PBEsol on r2SCAN+rVV10 geometries predicts that an isolated slab with 4 metal-atom layers built from bulk P21/c ZrO$_2$ in the (001) orientation (surface loading of 2 H$_2$O for every 27 Å² of each face) (remark: the same calculation in r2SCAN+rVV10 missed its lab check) has a surface formation energy (mean of both faces, relative to the crystal and free H2O at 0 K) of -0.13 J m-2 and an E$_{ads}$ per H$_2$O on the clean slab (negative if exothermic) of -1.388 eV.
r2SCAN-D4/SMD//B3LYP-D4 predicts that aqueous-phase Si-N cleavage by HF + HCl in Si(NH$_2$)$_3$-NH$_2$ (SiN cluster model) (1 M pre-complexed etchant, +3 explicit H2O, associative route) (remark: this method missed its lab check; ωB97M-V's Si-N barriers are far below those from measured etch rates) has an overall free-energy barrier ΔG‡ (25 °C, largest climb from the reactants or any earlier minimum) of 43.9 kJ mol⁻¹ and a log10 of the reaction rate per bond in 1/s from the Eyring equation at 25 °C with the preassociated etchant complex at 1 M of 5.1.
r²SCAN gives Zn$_{Mg}$ in rutile magnesium difluoride a Q$_{Bader}$(Zn), q = 0 of 1.53 e and a Q$_{Bader}$(Zn), q = -2 of 0.22 e.
r2SCAN+rVV10 gives an inhibitor layer of butylsilane (bound by SiH3(nBu) → SiC4H11* + ½ H2) on clean Cu(111) (cell footprint 1.48 nm²) (remark: this method missed its lab check on layers' densities and losses; a denser layer of further products may form) an incremental reaction energy per molecule from 5.4 to 6.1 molecules per nm² of -1.26 eV.
PBEsol on HSE06 geometries predicts that the (Ti$_{In}$–V$_{In}$) defect complex in cubic diindium trioxide (charge -1, spin 1/2, on the In site with 6 O at a mean 2.18 Å and the In site with 6 O at a mean 2.19 Å, about C1 symmetry, nucleus: In with 6 O at 2.10 to 2.27 Å, 2.27 Å from the atom with the most spin) (remark: this charge is never the stable one; the isotropic part lacks core polarization) has a ¹¹⁵In isotropic hyperfine constant of -115 MHz and an axial hyperfine parameter b for indium-115 (with A∥ = a + 2b) of -1.16 MHz.
a collision-limit estimate on PBE0-D3(BJ) gives the gas-phase reaction ZnCl(OEt) → ZnCl + OEt (remark: not checked against measurements) an upper bound on log10(k∞/s⁻¹) at 200 °C of -17.0, an upper bound on log10(k∞/s⁻¹) at 300 °C of -10.8 and an upper bound on log10(k∞/s⁻¹) at 400 °C of -6.5.
LAK on r2SCAN geometries gives Ge (Fd-3m) with N on 0.463% of the Ge sites (2.0×10²⁰ cm⁻³) (periodic array of neutral dopants, at the undoped r2SCAN lattice, no spin-orbit coupling, conduction band edge taken at L) (remark: not checked against measurements) a shift due to doping of the lowest-lying minority-spin state of the split conduction band minimum (CBM) of -0.492 eV, a minority-spin spectral weight of the lowest CBM sublevel of 10 %, a minority-spin CB edge shift (doped − undoped), second-lowest split level of -0.011 eV, a minority-spin spectral weight of the second-lowest level of the split conduction band edge of 73 %, a shift on doping of the third-lowest level into which the conduction band edge splits (minority spin) of 0.217 eV and a spectral weight of the third-lowest level into which the conduction band edge splits (minority spin) of 14 %.
rev-vdW-DF2 gives SiF$_2$ adsorbed on the Mo (321) facet a d$_{min}$(Si–Mo), adsorbate Si to surface Mo of 2.54 Å, a d$_{min}$(F–Mo), adsorbate F to surface Mo of 2.26 Å and a longest fluorine-silicon bond length in the adsorbate of 1.75 Å.
rev-vdW-DF2 predicts that CH$_3$CH(O)CH$_2$NCH adsorbed on Ni-terminated δ-Ni$_2$Si(100) (axes b < a < c) (remark: this method missed its lab check) has a reaction energy of formation from gaseous CH$_4$, NH$_3$, H$_2$O and H$_2$ of 3.27 eV.
HSE06 ΔSCF on r2SCAN+rVV10 geometries predicts that a surface O atom (bonded to H and Si, and to Al of the adsorbate; donating an H bond to O; 0.1 Å below the adsorbate-free surface's top heavy atom) beside intact adsorbed AlCl3 on α-cristobalite SiO$_2$(101) slab with single (Q3) silanols at a coverage of 4.9 nm⁻² (θ = 0.61 nm⁻²) (remark: its lab check passed, but had no case like this) has an O 1s core-electron binding energy (CEBE) from the adsorbate-free substrate's vacuum level on a scale anchored to one measured line of 540.01 eV and an O 1s core-level shift with respect to the substrate line of 2.06 eV.
r²SCAN gives D023 zirconium trialuminide (space group I4/mmm) (r²SCAN geometry) a ballistic conductance per unit area across the (001) plane of 0.292 ×10¹⁵ S/m², a ballistic conductance per unit area across the (100) plane of 0.432 ×10¹⁵ S/m², a ballistic conductance per unit area across the (110) plane of 0.430 ×10¹⁵ S/m², a ballistic conductance per unit area across the (101) plane of 0.430 ×10¹⁵ S/m² and a ballistic conductance per unit area across the (111) plane of 0.427 ×10¹⁵ S/m².
HSE06-D3(BJ)//r2SCAN+rVV10 predicts that a full inhibitor layer of butanethiol (bound by BuSH + F* → C4H9S* + HF) on a-HfO$_2$ with 6.7 F/nm² (1.19 nm² slab cell, inhibitor loading 4.2 molecules/nm²) (remark: r2SCAN+rVV10 missed its lab check on layers' densities and losses; one patch of a glass that a learned potential made; sensitive to the site; the full layer is unfavourable at 200 °C and 100 Pa; the slab has a lower form; this layer may not form) has a mean reaction energy, ΔE$_{rxn}$, per molecule of 0.07 eV and a reaction energy of putting back the most weakly held molecule of 0.46 eV.
r2SCAN ΔSCF predicts that F on O's site next to F on O's site in rutile TiO2 (space group P42/mnm) (charge +2, atom: F with 3 Ti at 2.11 Å and 3 O at 2.54 to 2.74 Å, part of the defect) (remark: such values missed their lab check, which had only other elements) has a F 1s core-level shift with respect to F_O in the +1 charge state of -0.03 eV, an initial-state contribution to the F 1s core-level shift relative to substitutional F on the O site in charge state +1 of -0.03 eV and a final-state component of the F 1s CLS (vs. F_O with q = +1) of 0.00 eV.
HSE06-D3(BJ)//r2SCAN+rVV10 gives (tert-butyl)phosphine adsorbed on Si(110), with one H on each top Si atom (1.25 nm² cell) (remark: not checked against measurements) an adsorption energy for molecular (undissociated) adsorption, negative if favorable of -0.39 eV.
LDA predicts that wurtzite AlN with B on 25% of the cation sites, with the dopants filling adjacent basal planes in turn (stress-free, Al36B12N48 cell) (remark: the same calculation in r2SCAN+rVV10 missed its lab check) has a k_t² of 6.2 %.
DLPNO-CCSD(T)/CBS//B3LYP-D4 plus ωB97M-V/SMD solvation gives the aqueous cleavage of the Si-N bond of Si(NH2)2-NH in the ring Si(NH2)2NH(SiH2NH) (a cluster model of silicon nitride) by water (associative route in pure H₂O, 3 explicit waters in addition to the reactants) (remark: this method missed its lab check; the change with temperature is unreliable; ωB97M-V's Si-N barriers are far below those from measured etch rates) a decadic logarithm of the Eyring–Polanyi rate per bond in s⁻¹ at 80 °C in neat water of -0.8 and a decadic logarithm of the Eyring–Polanyi rate per bond in s⁻¹ at 160 °C in neat water of 0.2.
ωB97X-D3(BJ) predicts that the transition state of the gas-phase reaction RuO4 + cyclo[NHSiH2NHSiH2] → RuO3(cyclo[NSiH2NHSiH2])(OH) (singlet path; second reactant: a molecular model of a silazane ring of two Si; surface modeled: silicon nitride) (remark: spin-contaminated) has an imaginary-mode wavenumber (magnitude) of 1458 cm-1, a q$_{Hirshfeld}$ (first reactant fragment) of 0.01 e and a magnitude of the net spin population on the first reactant's atoms of 0.14.
RPBE + Boltzmann transport predicts that Pt2Mo-type VNi$_2$ (space group Immm) (remark: the same calculation in r2SCAN missed its lab check) has a phonon-limited electrical resistivity along a at 373 K of 14.4 μΩ cm, a ρ$_b$(373 K), phonon-limited of 19.1 μΩ cm, an electrical resistivity due to phonon scattering at 373 K, current along c of 59.1 μΩ cm and an orientationally averaged phonon-limited resistivity at 373 K of 21.6 μΩ cm.
rev-vdW-DF2//r2SCAN+rVV10 gives H adatom on clean GaAs(110) (θ = 0.74 nm⁻²) (remark: the same calculation in r2SCAN+rVV10 missed its lab check) an energy of adsorption, negative when adsorption is favorable of -1.73 eV and an E(adsorbate/surface) − E(surface) − ½E(H$_2$) of 0.70 eV.
RPBE//rev-vdW-DF2 predicts that the reaction RuO(dmbd)* → Ru(dmbd)* + O* on Ru(0001) (dmbd: 2,3-dimethylbutadiene) (remark: this method puts whole depositions too far uphill) has a reaction energy relative to isolated adsorbed species, without coadsorbate interactions of -0.73 eV.
transition-state theory on rev-vdW-DF2//r2SCAN+rVV10 predicts that the reaction SiH4(g) → SiH3* + H* (dissociative adsorption) at the two atoms of one dimer (bare Ge and bare Ge) on clean, fully strained Si$_{0.5}$Ge$_{0.5}$(001)-2×1, lattice-matched in plane to Si (strain −2.0%) (cell cross-section 2.36 nm² parallel to the surface) (remark: r2SCAN+rVV10 missed its lab check on barriers; one random arrangement of the alloy) has a log10 of the reaction rate per free site in s⁻¹ from the gas at 1 Torr and 400 °C of -0.6, a log10 of the reaction rate per free site in s⁻¹ from the gas at 1 Torr and 600 °C of 0.3, a log10 of the reaction rate per free site in s⁻¹ from the gas at 1 Torr and 800 °C of 0.9, a log10 of the reaction rate per free site in s⁻¹ from the gas at 1 Torr and 1000 °C of 1.4, a common logarithm of the rate constant in s⁻¹ for the adsorbed reactant to cross the barrier at 400 °C of 6.6 and a common logarithm of the rate constant in s⁻¹ for the adsorbed reactant to cross the barrier at 600 °C of 7.8.
HSE06 + Boltzmann transport with a constant mean free path gives SrNb4O6 (space group P4/mmm) (r2SCAN structure) (remark: the same calculation in r2SCAN missed its lab check; the mean Hall coefficient's sign depends on the scattering that is assumed; so anisotropic that a polycrystal's value can lie far from the mean; numerically unsure, as it hardly conducts in one direction) a low-field Hall coefficient R$_0$ for H ∥ a at T = 295 K of -6.00 ×10⁻¹⁰ m³/C, an ordinary weak-field Hall coefficient at 295 K with the field along the c axis (negative for electron-like carriers) of -6.50 ×10⁻¹⁰ m³/C and an ordinary R$_H$ at 295 K (low-field limit, directional average, negative if electron-like) of -6.16 ×10⁻¹⁰ m³/C.
ωB97M-V/SMD//B3LYP-D4 with no outer waters gives [Pb(OH)$_2$(H$_2$O)$_2$] in water (distorted seesaw, singlet) a WBI(Pb–OH) of 0.56, a lowest Pb–O(H2O) WBI of 0.15 and a largest Pb–water Wiberg bond order of 0.16.
PBE0-D3(BJ) predicts that the gas-phase reaction SnCl3(dmae) → SnCl3 + dmae (dmae: 2-dimethylaminoethoxo) has a Sn-O internuclear distance to the outgoing ligand in the undissociated reactant of 1.973 Å, a Sn-N internuclear distance to the outgoing ligand in the undissociated reactant of 2.382 Å, a Σ(Wiberg-Mayer bond orders) to the leaving ligand of 0.99, a q$_{Bader}$(LG), reactant (LG = leaving group) of -0.47 e and a ΔE$_{elec}$ for dissociation into unrelaxed fragments of 393 kJ mol⁻¹.